Computed values

At the r²SCAN-D4//ωB97X-D3(BJ) level, the gas-phase dissociative ionization e⁻ + RhCp(CO)(NCMe) → Rh(CO)(NCMe) + Cp⁺ + 2 e⁻ (NCMe: acetonitrile) (remark: not checked against measurements) shows a thermochemical threshold energy at 0 K of 11.27 eV.
At the r²SCAN-D4//ωB97X-D3(BJ) level, electron attachment to an isolated ZnCl(OSiH3) molecule with dissociation into neutral ZnCl and the SiH3O⁻ anion (remark: not checked against measurements) shows a thermochemical threshold energy at 0 K of 1.09 eV.
According to B2GP-PLYP-D3(BJ)//ωB97X-D3(BJ), the gas-phase ion-pair formation e⁻ + CoO → Co⁺ + O⁻ + e⁻ (remark: not checked against measurements; spin-contaminated) has a thermochemical threshold energy at 0 K of 9.40 eV.
According to PBE0-D3(BJ)//ωB97X-D3(BJ), the MoF3Cl + F⁺ + 2e⁻ channel in the electron ionization of gas-phase MoF4Cl (remark: not checked against measurements) has a thermochemical threshold energy at 0 K of 21.20 eV.
At the PBE0-D3(BJ)//ωB97X-D3(BJ) level, electron-impact ion-pair formation from gas-phase TaCl2Br2 giving TaClBr2⁺ and Cl⁻ (remark: not checked against measurements) shows a thermochemical threshold energy at 0 K of 8.26 eV.
At the r²SCAN-D4//ωB97X-D3(BJ) level, electron attachment to an isolated Ga(NCO)3 molecule with dissociation into neutral Ga(NCO)2 and the NCO⁻ anion (remark: not checked against measurements) shows a thermochemical threshold energy at 0 K of 0.66 eV.
According to ωB97M-V//ωB97X-D3(BJ), gas-phase negative ion formation via e⁻ + RhH(PF3)3 → Rh(PF3)3⁻ + H (remark: not checked against measurements) has a thermochemical threshold energy at 0 K of 0.02 eV.
According to PBE0-D3(BJ)//ωB97X-D3(BJ), the gas-phase dissociative ionization e⁻ + AlMe2(SiCl3) → AlMe2 + SiCl3⁺ + 2 e⁻ (remark: not checked against measurements) has a thermochemical threshold energy at 0 K of 11.03 eV.
According to B2GP-PLYP-D3(BJ)//ωB97X-D3(BJ), the gas-phase dissociative ionization e⁻ + Al(C5Me5) → Al + C5Me5⁺ + 2 e⁻ (remark: not checked against measurements) has a thermochemical threshold energy at 0 K of 10.56 eV.
According to r²SCAN-D4//ωB97X-D3(BJ), electron-impact ion-pair formation from gas-phase Mo(CO)3(PH3) producing Mo(CO)3⁻ and PH3⁺ (remark: not checked against measurements) has a thermochemical threshold energy at 0 K of 9.60 eV.
At the B2GP-PLYP-D3(BJ)//ωB97X-D3(BJ) level, the dissociative attachment process e + AlH2Br → Br⁻ + AlH2 in the gas phase (remark: not checked against measurements) shows a thermochemical threshold energy at 0 K of 1.16 eV.
At the r²SCAN-D4//ωB97X-D3(BJ) level, the gas-phase dissociative ionization e⁻ + SiH2(OMe)2 → SiH(OMe)2 + H⁺ + 2 e⁻ (remark: not checked against measurements) shows a thermochemical threshold energy at 0 K of 17.42 eV.